ReNbS3Te (P3m1); PBE+D3(BJ); density ρ 7.425 g/cm3; average nearest-neighbor distance 2.480 Å; a 3.278 Å; c lattice constant 12.08 Å; mean bond length between the Re site and its 3 nearest neighbours 2.375 Å